reaction Rh(Me-amd)(CO)2* + O* → Rh(CO)2* + CH3NC(CH3)(O)NCH3* on Rh(111) precovered with 10.2 O per nm², 1.57 nm² cell, Me-amd: N,N'-dimethylacetamidinate; rev-vdW-DF2 (remark: the barrier may be too high, as the path starts above the reactants' lowest state; DFT didn't follow the whole path); rhodium-nitrogen distance in the activated complex (bond being broken) 3.25 Å; C···O distance in the TS geometry (bond making) 1.71 Å; absolute value of the transition-state imaginary frequency, frozen slab 421 cm-1; net atomic Bader charges summed over the adsorbate in the transition state -0.26 e; ZPE(TS) − ZPE(reactant state) -0.06 eV